Computed values

We ran PBE on Pt/Rh/Pt(111) and found that its lowest exchange energy with the second layer is 0.31 eV, its height of OH above the scaling line is 0.18 eV, its overpotential of oxygen reduction is 0.712 V and its overpotential of hydrogen evolution is 0.22 V.

We ran PBE on Pt/Ir(111) at 250 °C and 100 Pa and found that its lowest exchange energy with the second layer is 0.48 eV, its barrier of O + H is 0.85 eV, its barrier of OH + H is 0.25 eV and its log10 of the cleaning time in seconds is -3.66.

We ran PBE on the Ir(111)-supported Ir₃Pd overlayer (applied strain −2%, 75 °C, 10000 Pa) and found that its lowest exchange energy with the second layer is 0.35 eV, its barrier of O + H is 1.21 eV, its barrier of OH + H is 0.53 eV and its log10 of the cleaning time in seconds is 3.88.

When Pt/Ru(0001), 260 °C, 10000 Pa is calculated with RPBE, the lowest exchange energy with the second layer is 0.93 eV, the barrier of O + H is 0.73 eV and the barrier of OH + H is 0.31 eV.